Calculated properties

Formula; Symmetry; Case; expt.; Functional; Remark; IP [eV]
aluminum tantalate (AlTaO₄); I4₁md; (110) surface, 6.9 Å thin film; -; LDA; -; 8.23
KAlMo2O8; P-3m1; (10-10) surface, 4.9 Å film; -; r²SCAN; -; 6.49
BiSnSbTe₄; -; 2D slab; -; GGA-PBEsol; -; 4.95
CuPt-ordered AlGaAs₂(112̄0) surface; -; 12.0 Å thin film; -; GGA-PBEsol; -; 5.16
Sc3Ga2N5; C2/m; (100) surface, 18.0 Å film; -; GGA-PBEsol; -; 4.37
Sc₂YN₃(001) surface; Immm; 9.8 Å thin film; -; HSEsol; -; 4.19
HfTeS; -; 2D slab; -; GGA-PBEsol; -; 5.09
zinc-blende gallium bismuthide(110) surface; F4̄3m; 9.0 Å thin film; -; GGA-PBEsol; -; 4.09
AlGa₂As₃(010) surface; Imm2; 12.2 Å thin film; -; HSE06@PBE; -; 5.45
SnBeP₂; -; (110)-oriented film, film thickness ~10 Å, plane indexed on the ordered lattice, As replacing the outermost P atoms; -; LDA; -; 4.99
Al₂MgN₂(112̄0) surface; R3̄m; 4.5 Å thin film; -; LDA; -; 3.91
theta-alumina(001) surface; -; 5.5 Å thin film; -; r²SCAN+D4; -; 6.90
AlInPAs(112̄0) surface; R3m; 8.1 Å thin film; -; PBE+D3(BJ); -; 5.34
Bi₃SbTe₆; -; 2D slab; -; PBE+D3; doubtful; 5.30
rock-salt AgCl; Fm-3m; (001) surface, 5.6 Å film; AgCl (Fm-3m): ionisation energy = 7.55 eV (UPS); GGA-PBE; -; 5.83
Hg2SSe; P3m1; (11-20) surface, 8.5 Å film; -; GGA-PBE; -; 5.51